Computed values

Compound & Space group & Case & Method & Remark & Result \\
\hline
Y$_{2}$Co$_{2}$CIn$_{2}$ & C2/m & - & PBEsol+DMFT & - & max. long-lived d moment (PM state) 0.138 μB; max. d-shell μ$_{inst}$ 1.452 μB; quasiparticle mass enhancement 1/Z 1.207 \\
MnNiSb$_{2}$ & P-3m1 & - & PBEsol+DMFT & not the ground state & max. long-lived d moment (PM state) 3.414 μB; max. d-shell μ$_{inst}$ 3.572 μB \\
Ru$_{4}$Cu$_{5}$Al$_{3}$ & P3m1 & - & PBEsol+DMFT & - & max. long-lived d moment (PM state) 0.296 μB; max. d-shell μ$_{inst}$ 1.606 μB; quasiparticle mass enhancement 1/Z 1.198 \\
CoNi & P4/nmm & - & PBEsol+DMFT & - & max. long-lived d moment (PM state) 0.861 μB; max. d-shell μ$_{inst}$ 1.631 μB; quasiparticle mass enhancement 1/Z 2.243 \\
Mn2S3 & R-3c & -0.5% biaxial strain in the (0001) plane & PBEsol+DMFT & - & max. long-lived d moment (PM state) 2.110 μB; max. d-shell μ$_{inst}$ 2.676 μB \\
ordered Zr$_{0.5}$Ti$_{0.5}$Se$_{1.5}$Te$_{0.5}$ & Cm & at 4.5 gigapascals & PBEsol+DMFT & - & max. long-lived d moment (PM state) 0.055 μB; max. d-shell μ$_{inst}$ 1.507 μB; quasiparticle mass enhancement 1/Z 1.072 \\
Ni$_{3}$AlS$_{4}$ & I-42m & - & PBEsol+DMFT & - & max. long-lived d moment (PM state) 0.293 μB; max. d-shell μ$_{inst}$ 1.104 μB; quasiparticle mass enhancement 1/Z 1.673 \\
titanium dioxide(B) & C2/m & - & PBEsol+DMFT & - & max. long-lived d moment (PM state) 0.037 μB; max. d-shell μ$_{inst}$ 1.175 μB \\
Sc$_{2}$PdSb$_{3}$ & P-4m2 & - & PBEsol+DMFT & - & max. long-lived d moment (PM state) 0.006 μB; max. d-shell μ$_{inst}$ 0.695 μB; quasiparticle mass enhancement 1/Z 1.004 \\
NbRuCoGa & F-43m & using the NbRuCoAl cell parameters & PBEsol+DMFT & - & max. long-lived d moment (PM state) 0.662 μB; max. d-shell μ$_{inst}$ 1.669 μB; quasiparticle mass enhancement 1/Z 1.908 \\
TiMnTe4 & P-3m1 & - & PBEsol+DMFT & - & max. long-lived d moment (PM state) 3.112 μB; max. d-shell μ$_{inst}$ 3.344 μB \\
CuNi$_{2}$In & I-4m2 & using the PtNi$_{2}$In cell parameters & PBEsol+DMFT & - & max. long-lived d moment (PM state) 0.188 μB; max. d-shell μ$_{inst}$ 0.989 μB; quasiparticle mass enhancement 1/Z 1.649 \\
CrGa & I-4m2 & - & PBEsol+DMFT & - & max. long-lived d moment (PM state) 2.824 μB; max. d-shell μ$_{inst}$ 3.276 μB \\
Zr$_{2}$FeSi$_{3}$ & P6$_{3}$/mmc & - & PBEsol+DMFT & - & max. long-lived d moment (PM state) 0.359 μB; max. d-shell μ$_{inst}$ 1.711 μB; quasiparticle mass enhancement 1/Z 1.229 \\
Hf$_{6}$CoSe$_{2}$ & P-62m & +2.4% uniaxial strain parallel to [1-100] & PBEsol+DMFT & - & max. long-lived d moment (PM state) 0.077 μB; max. d-shell μ$_{inst}$ 1.438 μB; quasiparticle mass enhancement 1/Z 1.045 \\
NbMoMgC & P-3m1 & - & PBEsol+DMFT & - & max. long-lived d moment (PM state) 0.146 μB; max. d-shell μ$_{inst}$ 1.760 μB; quasiparticle mass enhancement 1/Z 1.114 \\
HfTiAsB & P6$_{3}$mc & - & PBEsol+DMFT & - & max. long-lived d moment (PM state) 0.046 μB; max. d-shell μ$_{inst}$ 1.536 μB; quasiparticle mass enhancement 1/Z 1.053 \\
Sr2ScFe3O9 & P-3m1 & on the lattice of Sr2LaFe3O9 & PBEsol+DMFT & - & max. long-lived d moment (PM state) 4.099 μB; max. d-shell μ$_{inst}$ 4.208 μB \\
Sc$_{2}$TaMn & Imm2 & - & PBEsol+DMFT & - & max. long-lived d moment (PM state) 0.324 μB; max. d-shell μ$_{inst}$ 1.912 μB; quasiparticle mass enhancement 1/Z 1.137 \\
NiGaSi$_{2}$O$_{6}$ & R3 & R3 atomic arrangement with 23% mixed pairs & PBEsol+DMFT & - & max. long-lived d moment (PM state) 1.864 μB; max. d-shell μ$_{inst}$ 1.904 μB \\
FeS$_{2}$I & C2/m & - & PBEsol+DMFT & - & max. long-lived d moment (PM state) 0.596 μB; max. d-shell μ$_{inst}$ 1.667 μB; quasiparticle mass enhancement 1/Z 1.559 \\
manganese mononitride & I4/mmm & under biaxial strain of -1% in the (100) plane & PBEsol+DMFT & - & max. long-lived d moment (PM state) 3.139 μB; max. d-shell μ$_{inst}$ 3.420 μB \\
Pt$_{5}$Co$_{2}$Sn & I4/mmm & - & PBEsol+DMFT & - & max. long-lived d moment (PM state) 1.582 μB; max. d-shell μ$_{inst}$ 1.899 μB; quasiparticle mass enhancement 1/Z 3.752 \\
monoclinic ReV2S6 & Cm & +1.5% [010] uniaxial strain & PBEsol+DMFT & - & max. long-lived d moment (PM state) 0.194 μB; max. d-shell μ$_{inst}$ 1.789 μB; quasiparticle mass enhancement 1/Z 1.160 \\
TiCrP & P-62m & - & PBEsol+DMFT & - & max. long-lived d moment (PM state) 0.255 μB; max. d-shell μ$_{inst}$ 1.922 μB; quasiparticle mass enhancement 1/Z 1.277 \\
Mn$_{2}$PdNi$_{3}$ & P2/m & - & PBEsol+DMFT & - & max. long-lived d moment (PM state) 3.595 μB; max. d-shell μ$_{inst}$ 3.739 μB \\
CrPt & Pmma & -2% biaxial strain in the (001) plane & PBEsol+DMFT & - & max. long-lived d moment (PM state) 3.182 μB; max. d-shell μ$_{inst}$ 3.523 μB \\
TaRu$_{7}$ & Fm-3m & - & PBEsol+DMFT & - & max. long-lived d moment (PM state) 0.126 μB; max. d-shell μ$_{inst}$ 1.597 μB; quasiparticle mass enhancement 1/Z 1.209 \\
PdAuSn & F-43m & - & PBEsol+DMFT & - & max. long-lived d moment (PM state) 0.022 μB; max. d-shell μ$_{inst}$ 0.668 μB; quasiparticle mass enhancement 1/Z 1.017 \\
RuGaCl6 & R-3 & - & PBEsol+DMFT & - & max. long-lived d moment (PM state) 0.898 μB; max. d-shell μ$_{inst}$ 1.464 μB \\
ReFe & Pmma & - & PBEsol+DMFT & - & max. long-lived d moment (PM state) 0.283 μB; max. d-shell μ$_{inst}$ 1.794 μB; quasiparticle mass enhancement 1/Z 1.331 \\
V$_{6}$CO$_{2}$ & P-31m & - & PBEsol+DMFT & - & max. long-lived d moment (PM state) 0.237 μB; max. d-shell μ$_{inst}$ 1.856 μB; quasiparticle mass enhancement 1/Z 1.372 \\